{"formula": "HfMn2Sb2", "sg": "I4/mmm", "xc": "PBEsol", "mean atomic volume [A^3/atom]": 18.7}